Relaxed structures from a DFT study of atomic H adsorbed on Ni/Si-terminated NiSi(111) precovered with 2.6 PF3 per nm²

They can include metastable forms and reference structures, such as a clean host or a free molecule. Learned potentials proposed many of the starting structures, and made any amorphous part.

A slab (F9HNi42P3Si48), relaxed in rev-vdW-DF2 with the first 51 atoms held:
103
Lattice="12.2077 0 0 -3.6401 9.4845 0 0 0 25" pbc="T T F"
Si 10.925 0.632 6
Si 5.643 3.794 6
Si 0.36 6.955 6
Ni 10.224 2.833 6.214
Ni 4.942 5.995 6.214
Ni -0.341 9.156 6.214
Si 5.426 0.475 6.349
Si 0.144 3.637 6.349
Si 7.069 6.798 6.349
Si 1.746 1.488 6.425
Si 8.671 4.65 6.425
Si 3.389 7.811 6.425
Ni 3.874 2.291 6.56
Ni -1.409 5.453 6.56
Ni 5.516 8.614 6.56
Si 8.455 1.331 6.774
Si 3.172 4.492 6.774
Si -2.11 7.654 6.774
Ni 6.365 2.25 7.511
Ni 1.083 5.412 7.511
Ni 8.008 8.573 7.511
Ni -0.119 1.743 7.78
Ni 6.806 4.905 7.78
Ni 1.523 8.066 7.78
Si 9.998 2.662 8.517
Si 4.716 5.824 8.517
Si -0.567 8.985 8.517
Ni 2.372 1.702 8.731
Ni 9.297 4.863 8.731
Ni 4.015 8.025 8.731
Si 6.102 0.357 8.942
Si 4.499 2.505 8.866
Si 0.82 3.518 8.942
Si -0.783 5.667 8.866
Si 7.745 6.68 8.942
Si 6.142 8.828 8.866
Ni 8.229 1.16 9.077
Ni 2.947 4.321 9.077
Ni -2.336 7.483 9.077
Si 0.603 0.2 9.291
Si 7.528 3.361 9.291
Si 2.246 6.522 9.291
Ni 10.721 1.119 10.028
Ni 5.438 4.28 10.028
Ni 0.156 7.441 10.028
Ni 4.236 0.612 10.296
Ni -1.046 3.773 10.296
Ni 5.879 6.934 10.296
Si 2.147 1.531 11.033
Si 9.072 4.692 11.033
Si 3.789 7.854 11.033
Ni 6.722 0.556 11.22
Ni 1.441 3.726 11.222
Ni 8.339 6.894 11.264
Si 8.867 1.375 11.394
Si 5.167 2.381 11.438
Si 3.588 4.551 11.398
Si -0.123 5.541 11.447
Si -1.71 7.691 11.395
Si 6.797 8.716 11.409
Ni 7.312 3.148 11.55
Ni 0.38 0.003 11.561
Ni 2.025 6.328 11.568
Si -0.321 2.226 11.853
Si 6.601 5.364 11.854
Si 1.322 8.544 11.861
Ni 9.789 3.161 12.584
Ni 4.508 6.333 12.615
Ni -0.775 9.477 12.577
Ni 3.27 2.645 12.793
Ni -2.029 5.812 12.817
Ni 4.911 8.974 12.775
Si 6.565 0.349 13.594
Si 1.277 3.506 13.598
Si 8.144 6.659 13.635
Ni 7.359 8.849 13.605
Ni 5.728 2.562 13.652
Ni 0.447 5.716 13.652
Si 0.911 0.052 13.886
Si 7.852 3.256 13.881
Si 2.575 6.415 13.907
Si 9.454 1.229 13.964
Si 4.168 4.414 13.969
Si -1.106 7.566 13.974
Si 4.154 1.072 14.216
Ni -0.534 1.933 14.187
Si -1.125 4.226 14.222
Ni 6.384 5.117 14.191
Ni 1.107 8.274 14.209
Si 5.698 7.435 14.307
H 5.261 7.659 15.73
P -0.494 1.943 16.294
P 6.408 5.057 16.301
P 1.165 8.315 16.315
F 11.857 0.563 17.046
F 0.673 2.717 17.024
F 6.757 3.679 16.985
F 2.314 9.13 17.028
F 10.506 2.514 17.141
F 7.449 5.958 17.076
F 1.348 6.95 17.084
F 5.132 5.394 17.169
F -0.053 8.866 17.161

A slab (F9HNi42P3Si48), relaxed in rev-vdW-DF2 with the first 51 atoms held:
103
Lattice="12.2077 0 0 -3.6401 9.4845 0 0 0 25" pbc="T T F"
Si 10.925 0.632 6
Si 5.643 3.794 6
Si 0.36 6.955 6
Ni 10.224 2.833 6.214
Ni 4.942 5.995 6.214
Ni -0.341 9.156 6.214
Si 5.426 0.475 6.349
Si 0.144 3.637 6.349
Si 7.069 6.798 6.349
Si 1.746 1.488 6.425
Si 8.671 4.65 6.425
Si 3.389 7.811 6.425
Ni 3.874 2.291 6.56
Ni -1.409 5.453 6.56
Ni 5.516 8.614 6.56
Si 8.455 1.331 6.774
Si 3.172 4.492 6.774
Si -2.11 7.654 6.774
Ni 6.365 2.25 7.511
Ni 1.083 5.412 7.511
Ni 8.008 8.573 7.511
Ni -0.119 1.743 7.78
Ni 6.806 4.905 7.78
Ni 1.523 8.066 7.78
Si 9.998 2.662 8.517
Si 4.716 5.824 8.517
Si -0.567 8.985 8.517
Ni 2.372 1.702 8.731
Ni 9.297 4.863 8.731
Ni 4.015 8.025 8.731
Si 6.102 0.357 8.942
Si 4.499 2.505 8.866
Si 0.82 3.518 8.942
Si -0.783 5.667 8.866
Si 7.745 6.68 8.942
Si 6.142 8.828 8.866
Ni 8.229 1.16 9.077
Ni 2.947 4.321 9.077
Ni -2.336 7.483 9.077
Si 0.603 0.2 9.291
Si 7.528 3.361 9.291
Si 2.246 6.522 9.291
Ni 10.721 1.119 10.028
Ni 5.438 4.28 10.028
Ni 0.156 7.441 10.028
Ni 4.236 0.612 10.296
Ni -1.046 3.773 10.296
Ni 5.879 6.934 10.296
Si 2.147 1.531 11.033
Si 9.072 4.692 11.033
Si 3.789 7.854 11.033
Ni 6.711 0.559 11.228
Ni 1.44 3.728 11.201
Ni 8.367 6.888 11.2
Si 8.858 1.361 11.393
Si 5.157 2.385 11.425
Si 3.578 4.555 11.402
Si -1.695 7.704 11.39
Si -0.117 5.539 11.457
Ni 2.011 6.322 11.53
Si 6.809 8.701 11.452
Ni 0.388 0.006 11.562
Ni 7.312 3.164 11.56
Si -0.305 2.225 11.854
Si 6.615 5.39 11.855
Si 1.303 8.542 11.862
Ni 2.857 0.012 12.59
Ni 9.807 3.154 12.56
Ni 4.468 6.284 12.701
Ni 3.274 2.686 12.787
Ni -2.011 5.817 12.796
Ni 4.901 8.955 12.814
Si 6.541 0.355 13.6
Ni 5.75 2.559 13.624
Si 1.287 3.544 13.579
Si 8.203 6.697 13.57
Ni 0.46 5.755 13.677
Ni 7.359 8.896 13.666
Si 2.514 6.682 13.777
Si 0.916 0.105 13.908
Si 7.88 3.211 13.889
Si 9.457 1.251 13.965
Si -1.148 7.592 13.976
Si 4.256 4.338 14.096
Si 4.11 1.167 14.248
Ni -0.536 1.968 14.195
Si -1.122 4.248 14.205
Ni 6.473 5.1 14.181
Ni 1.03 8.38 14.226
Si 5.81 7.389 14.266
H 3.627 4.481 15.455
P -0.476 2.034 16.295
P 6.622 5.082 16.285
P 1.082 8.417 16.334
F 7.879 5.79 16.932
F 0.664 2.872 16.996
F 6.744 3.695 17.029
F 11.941 0.68 17.076
F 10.509 2.572 17.142
F 1.357 7.058 17.085
F 2.18 9.293 17.056
F 5.514 5.717 17.215
F -0.169 8.878 17.183
